| Compound | Case | Functional | Remark | Result |
|---|---|---|---|---|
| interstitial hydrogen in amorphous indium gallium zinc oxide (In:Ga:Zn = 1:3:6) | Δμ = 0 relative to ½H2, EF = CBM, sample 5 with 154 atoms | HSE06 (relaxed in HSE06) | a learned potential made the glass; the activation energy is too high, to judge by measurements | formation energy of the most stable site plus percolation barrier for migration, charge +1 0.49 eV |
| oxygen interstitial close to the amorphous HfO2/amorphous SiO2 interface | 0.7 Å into the amorphous SiO2 from interface 2, bonded to 1 Hf + 1 Si at charge 0, bonded to 2 Hf + 1 Si at charge -2, Fermi level at the VBM of amorphous HfO2, against O2 molecules | r²SCAN | one site in one model; the defect moves or rebonds away from this site; not checked against measurements | ΔEf, charge state 0 0.39 eV |
| CF4 adsorbed on bare TiSi2(001), Strukturbericht type C54 | non-dissociative adsorption, θ = 0.64 nm⁻² | r²SCAN+rVV10 | not checked against measurements; the thin slab distorts; the surface is metastable, as it has a lower form | E_ads (negative for stable adsorption) -0.31 eV |
| polar orthorhombic (Pca21) HfO2 with Zr on 25% of the cation sites | stress-free, one quasi-random Hf24Zr8O64 cell, uniform polarization reversal with the polar and spacer layers swapping roles | GGA-PBEsol | the same calculation in r2SCAN+rVV10 missed its lab check; another path to the same state is lower; real films switch at far lower fields | intrinsic coercive field from the maximum slope of the switching path, forward 16.9 MV/cm; Ec (intrinsic, max. path slope, backward) 16.9 MV/cm |
| reaction 4 Al(CH3CH(CH2)CH3)3(g) + 1/2 [RhCl3]2(g) → RhAl(s) + 3 Al(CH3CH(CH2)CH3)2Cl(g) + 6 CH3C(CH2)CH3(g) + 3 H2(g) | - | optB88-vdW//rev-vdW-DF2 | this method missed its lab check, putting depositions too far uphill | reaction energy (electronic) -3.03 eV; ΔG_rxn (200 °C, each gas at 1 bar) -9.21 eV; ΔG_rxn (300 °C, each gas at 1 bar) -10.32 eV; ΔG_rxn (400 °C, each gas at 1 bar) -11.42 eV |
| oxygen-vacancy–nitrogen complex near the interface of an amorphous Al2O3 film on amorphous InGaZn4O7 | a-Al2O3 side of interface 1, d = 0.2 Å | HSE | one site in one model; this method missed its lab check | isotropic part of the 14N hyperfine tensor at the atom with the largest spin, charge state +2 33.0 MHz |
| neutral Co atom interacting with a neutral Hg atom in vacuum | lowest electronic state found, interaction energy divided by the bare nuclear Coulomb repulsion | scalar-relativistic r²SCAN | not checked against measurements; r2SCAN's free Co atom has a configuration that isn't the lowest in CCSD(T) | φ(r = 1 Å) 0.00561; φ(r = 1.1 Å) 0.00398; φ(r = 1.2 Å) 0.00283; φ(r = 1.3 Å) 0.00201; φ(r = 1.4 Å) 0.00142; φ(r = 1.5 Å) 0.000993 |
| InGaZnO4 with an amorphous structure | Ga atom (bonded to 4 O at 1.80 to 1.89 Å) (the lower in coupling of 2 such), quenched structure 7, no defects | HSE06 on r²SCAN geometries | such values missed their lab check; a learned potential made the glass | ⁷¹Ga quadrupolar coupling constant C_Q -27.5 MHz |
| Mo(C6H6)2 adsorbed on the Mo(321) surface | - | r²SCAN+rVV10//rev-vdW-DF2 | the same calculation in rev-vdW-DF2 missed its lab check | adsorption energy (negative values indicate binding) -5.40 eV; formation energy E_f with respect to solid molybdenum and gaseous CH4 and H2 10.62 eV |
| amorphous-phase HfO2 | reaction Hf-O + HBr → Hf-Br + H-O of one molecule with one Hf-O bond, one typical site: 2.26 Å bond, attacked Hf with 7 O neighbors, leaving O with 4 Hf neighbors, angles to the bond 103°, 114° and 137° | PBE0-D3(BJ) on r²SCAN+rVV10 geometries | a learned potential made the glass; the molecule falls apart with no barrier | calculated cell bandgap at the Γ point after the reaction 5.67 eV |
| gas-phase dissociative ionization e⁻ + SiEtCl3 → SiCl3 + C2H5⁺ + 2 e⁻ | - | PBE0-D3(BJ)//ωB97X-D3(BJ) | not checked against measurements | thermochemical onset at 0 K 11.86 eV |
| amorphous In-Ga-Zn oxide (In:Ga:Zn = 3:1:2) | O atom (bonded to 1 In and 3 Zn; 3.17 Å from the defect) at an O vacancy holding two H (charge 0; as two H on metals; the missing O was bonded to 2 In and 1 Ga; nearest metals In at 1.8 Å, Ga at 2.1 Å, In at 2.4 Å, Ga at 3.1 Å and Zn at 3.4 Å) | r²SCAN | such values missed their lab check; a learned potential made the glass; includes a lasting rearrangement of the glass | ¹⁷O quadrupolar coupling constant C_Q 2.86 MHz; EFG tensor asymmetry 0.41 |
| Si dangling bond (backed by three N) with added OH near the interface of Si3N4 on the polar faces of GaN | 1.0 Å from the N-face GaN (000-1) interface (interface 2) into the amorphous Si3N4 | HISS | one site in one model; shallow levels aren't counted; a lower structure may be missing | stable charge state q for EF anywhere in the GaN band gap 0.00 e |
| RP Ba2ZrO4 | I4/mmm symmetry, relaxed to zero stress, a ≤ b along the ideal RP parent axes | r²SCAN+rVV10 | functionals give different space groups | length of lattice vector a 4.182 Å; b-axis lattice constant 4.182 Å; length of lattice vector c 13.436 Å; volume per f.u. 117.51 Å^3 |
| Q³ α-cristobalite SiO2(101) surface (4.9 SiOH nm⁻²) | band of the symmetric Ru-C stretch of CH bonded to two C and Ru (one mode per cell) at the reacting site after the step O-H* + RuCp2 → O-Ru(C5H5)* + CpH, slab model with a cell area of 1.6 nm² | rev-vdW-DF2 | the product may have lower forms | average bond length for the stretching mode 2.126 Å |
| the gas-phase reaction ZnMe(NC4H8) → ZnMe + NC4H8 | NC4H8: pyrrolidino | a collision-limit estimate on PBE0-D3(BJ) | not checked against measurements | upper bound on log10(k∞/s⁻¹) at 200 °C -11.3; upper bound on log10(k∞/s⁻¹) at 300 °C -6.1; upper bound on log10(k∞/s⁻¹) at 400 °C -2.4 |